First-principles data

| Compound | Space group | System | Method | Remark | Result |
|---|---|---|---|---|---|
| intermetallic HgAl | P4/nmm, #129 | - | r2SCAN | - | density 9.59 g/cm³; energy above competing phases 182 meV/atom; cohesive energy 1.85 eV/atom; states at Fermi level 0.37 per eV per atom |
| LaTaNi2Si2 | P63/mmc | - | r2SCAN | - | formation energy -0.7 eV per atom |
| vanadium molybdenum oxide VMo2O6 | P4_2/mnm, #136 | - | r2SCAN | - | calculated band gap 0.0 eV |
| sodium nickel cobalt oxide NaNiCoO4 | P2/m, #10 | no spin | r2SCAN+U+rVV10 | - | calculated least direct gap 0.95 eV |
| Na3Ge3TaSi2O14 | P1 | - | r2SCAN | - | depth of the self-trapped hole's level 2.60 eV; hole self-trapping energy 1.08 eV |
| Ir2SiS3 | Pc, #7 | - | r2SCAN+rVV10 | - | shear modulus 122 GPa; Young's modulus 302 GPa |
| N8O16AgP7F48 | Cmmm, #65 | - | HSE06+D3 | - | formation energy -1.7 eV per atom |
| manganese silicide MnSi2 | P6_222, #180 | - | r2SCAN | the magnetic order is undecided | magnetic moment 0.3 μB per atom |